Simulation summary

Cu₂InIrSc₄ [#166], neutral missing In atom, 32-atom supercell, referenced to the pure elements / PET-OMat-S (machine-learned potential) / defect formation energy: 1.57 eV
alpha-dicobalt silicide, Fe incorporated on the Si sublattice, 25% Fe-doped / HISS / N(E) within ~0.4 eV of EF: 0.179 states/eV per atom / spin polarisation in the vicinity of the Fermi level: 11.56 % / total spin magnetic moment of the cell: 14.85 μB / largest local magnetic moment (spin contribution): 3.255 μB
Al₂InP₃ [#9], S incorporated on the P sublattice (site 3 of 3), 1 out of 24 / DFT (r2SCAN) / substitutional energy: 0.36 eV
A15 V3Pd [Pm-3n], W substituting for Pd, 1 in 8 / SevenNet-0 (machine-learned potential) / substitutional energy: 0.07 eV
Au₄Ba₃ [#148], neutral missing Au atom (site 3 of 3), 28-atom supercell / DFT (r2SCAN) / N(E) within ~0.4 eV of EF: 0.580 states/eV per atom
CoRh₅ [#164] / PET-OMat-S (machine-learned potential) / formation enthalpy: 0.03 eV atom⁻¹
Ca2MgAsSb [Cmc21] / hybrid DFT (HSE06) / lattice parameter a: 4.412 angstrom / cell length b: 16.55 angstrom / unit-cell edge length c: 7.678 angstrom / volumetric mass density: 3.567 g/cc / ⟨dNN⟩: 2.822 angstrom / separation of the closest pair of atoms: 2.631 angstrom
GeMnY [#129] / MACE-MPA-0 (machine-learned potential) / frequency of the lowest Γ-point optical mode (negative values denote imaginary frequencies): 101.3 cm-1
Cd₂HgTe₃ [#36] / hybrid DFT (HSE06) / volume: 35.4 Å³ per atom
ZnGa4GeN6 [Cm] / DFT (PBEsol) / theoretical widest gap in the density of states around EF: 1.313 eV / theoretical HOMO-LUMO gap: 1.313 eV
Hf₄Se, film, in (100) orientation,, t ≈ 8 Å, outermost Hf atoms replaced with Ti / DFT (PBEsol) / WF: 3.42 eV
BaLa₂Se₃ [#164] / AM05 / theoretical band gap: 0.00 eV
Co₃IrMoNi₃ [#115], neutral antisite Ir on the Ni sublattice (next to 4 Co, 4 Ir and 4 Ni), 32-atom supercell, referenced to the pure elements / DFT (r2SCAN) / defect formation energy: -0.08 eV
CaFeMnSi₂ [#119], (100) surface, 7.7 Å slab / HISS / magnetic moment: 1.22 μB/atom
Al₄Cr₂Zr [#139], (101) surface, 11.8 Å slab / DFT (r2SCAN) / surface energy γ: 1.80 J m⁻²
Cd₅Se₆Zn [#157] / DFT (PBEsol) / theoretical band gap: 0.60 eV
AlNi₂O₄ [#141], Co incorporated on the Al sublattice, 1 out of 4 / DFT (PBEsol) / N(E) within ~0.4 eV of EF: 0.591 states/eV per atom / spin polarisation in the vicinity of the Fermi level: 62.17 % / total spin magnetic moment of the cell: 14 μB / largest local magnetic moment (spin contribution): 1.881 μB
Hf₂P₂Pd [#194] / hybrid DFT (HSE06) / theoretical band gap: 0.00 eV
ordered Ga₀.₂Al₀.₈P₀.₂As₀.₈ [#8], (010) surface, 8.0 Å slab / GAM / ionization potential: 5.25 eV
Mg₂Ru₂Sn [#127], (100) surface, 6.6 Å slab / MACE-MPA-0 (machine-learned potential) / surface energy γ: 1.32 J m⁻²
FeNb₂O₆ (iron(II) niobate) [#12], (010) surface, 7.5 Å slab / DFT (r2SCAN) / ionization potential: 3.90 eV
Pt₂ScSi₂ [#129], (100) surface, 7.7 Å slab / DFT (r2SCAN) / N(E) within ~0.2 eV of EF: 0.600 states/eV per atom
ordered Na₀.₅Li₀.₅BeP [#164], Au incorporated on the Be sublattice, 1 out of 8 / DFT (r2SCAN) (remark: doubtful) / substitutional energy: 1.37 eV
KCO₂H [#63], (100) surface, 8.8 Å slab / DFT (PBEsol) / theoretical lowest direct band-gap energy E_dir: 4.215 eV
NbRu₂Zr [#225] / DFT (r2SCAN) / lattice parameter a: 6.413 angstrom / volumetric mass density: 9.729 g/cc / ⟨dNN⟩: 2.777 angstrom / separation of the closest pair of atoms: 2.777 angstrom
Co₂SnU₂ [#127], (100) surface, 3.6 Å slab / DFT-LDA (remark: doubtful: it includes the strain energy of another functional's geometry) / surface energy γ: 2.18 J m⁻²
MoN₃Y [#11] / DFT (PBEsol) / effective mass of electrons: 0.78 m₀
IrMnO₄ [#109], neutral antisite Ir on the Mn sublattice, 24-atom supercell / DFT (r2SCAN) / mean radial displacement of the defect's first coordination shell (positive outward): 0.052 angstrom / largest displacement magnitude among host-lattice atoms: 0.066 angstrom
Al3As2Sb [Pmn21], Be substituting for Al (next to 4 As), 1 in 12 / PET-MAD-S 1.6 (machine-learned potential) / substitutional energy: 1.00 eV
Ba3Sc2O7 [I4/mmm], neutral Ba interstitial, 24-atom cell, from the pure elements / DFT (PBEsol) / defect formation energy: -2.54 eV
Ta₂V₃W [#166], neutral antisite Ta on the W sublattice, 24-atom supercell, referenced to the pure elements / PET-MAD-S 1.6 (machine-learned potential) / defect formation energy: 0.45 eV
Li₂ZnGeO₄ (lithium zinc germanate) [#31] / DFT-LDA (remark: doubtful) / mh* (harmonic average over directions): 1.353 m₀